Crystal & Symmetry & System & Functional & Result \\
\hline
HfCo6As4 & P-6m2 & - & r²SCAN & average DOS within approximately ±0.4 eV of the Fermi level 0.710 states/eV per atom \\
intermetallic RhCo8 & I4/mmm, tetragonal & - & r²SCAN & average DOS within approximately ±0.4 eV of the Fermi level 0.801 states/eV per atom; spin polarisation near the Fermi level -66.83 %; largest atomic spin magnetic moment 1.911 μ_B \\
intermetallic Ti2WNi(1 1 0) slab & P4/mmm, tetragonal & t_film = 10.9 Å & r²SCAN & average DOS within approximately ±0.2 eV of the Fermi level 1.096 states/eV per atom \\
lead cadmium sulfide Pb2CdS3 & P-3m1, trigonal & Se_{S} (next to 3 Cd and 3 Pb), on 1 of 27 sublattice sites & DD-r²SCANH & calculated largest spacing between adjacent energy levels near the Fermi level 1.431 eV; calculated E_gap (HOMO-LUMO) 1.431 eV \\